{"compound": "SrTiO3 in the cubic Pm-3m structure with 12.5% of the Ti atoms replaced by Nb (2.1×10²¹ cm⁻³)", "system": "neutral dopants arranged periodically, fixed undoped r2SCAN cell, without spin-orbit interaction", "method": "LAK on r2SCAN geometries", "remark": "not checked against measurements; forms that distort the whole host were lower", "center of the conduction-band Nb d level relative to the valence band edge [eV]": 5.11, "lower edge of the Nb d level in the conduction band relative to the VBM [eV]": 4.85, "Nb d-level top in the CB (relative to VBM) [eV]": 5.41, "filling fraction of the Nb d band within the conduction band [%]": 0.0, "percentage niobium character of the resonant Nb d level in the conduction band [%]": 29}